Computed values

PBEsol predicts that ordered In₀.₂Ga₀.₈P(112̄0) (R3m) (7.8 Å slab) has an electron affinity χ of 4.2 eV.
PBE gives the neutral Vac_Cu defect (site 1 of 2) in ordered CuGa₀.₅Al₀.₅S₂ (I4̄) (32-atom supercell at +2.25% (001) epitaxial strain) a maximum spin magnetic moment on a single atom of 0.085 μ_B.
PET-OMat-S (machine-learned potential) gives WCrSi4 (Cmmm) a volume per atom of 13 A^3/atom.
PET-OMAD-S+D3(BJ) (machine-learned potential) gives ordered ZnSn₀.₅Si₀.₂₅Ge₀.₂₅N₂ (P1) a B_0 of 169 GPa.
PBE+D3(BJ) predicts that a 2D form of antimony(III) telluride (Sb₂Te₃) (Pnma) (1 ML) has an electron affinity χ of 4.0 eV.
PBE predicts that the Sb_Bi defect (next to 2 La, 7 Li and 1 Y) in Bi₄LaLi₆Y (P2/m) (sublattice concentration 1/8) has a lattice parameter a of 7.424 Å, a lattice constant b of 4.683 Å, a cell length c of 8.116 Å, an avg. dopant–NN distance (10 neighbors) of 3.081 Å and a change in cell volume per atom of -0.797 %.
PBEsol gives inverse Heusler Mn₂RuSi(110) (8.1 Å slab) (remark: doubtful) an electron work function of 4.8 eV.
PET-OMat-S (machine-learned potential) gives the neutral Vac_Ni defect in CuNiTi (I4mm) (relative to the pure elements, supercell of 27 atoms) an E_f of 1.9 eV.